Simulation summary

When B substituting for Si at the metastable form of the coincidence interface of C54 TiSi2(001) with N-terminated TiN(111) (substituting on the most compressed Si site, one solute atom per 1.38 nm², matched at 7:19 surface cells, rotated by 4.2°, TiN strained by -3.1% and -3.6%, with a the shortest axis and c the longest) is calculated with r2SCAN meta-GGA (remark: not checked against measurements; an idealized interface, with no sites tried inside the TiN; the clean interface may be only metastable; the solute relaxes over 1 Å off that site), the impurity segregation energy with respect to a substitutional lattice site in bulk TiSi$_2$ (negative if bound) is -0.88 eV.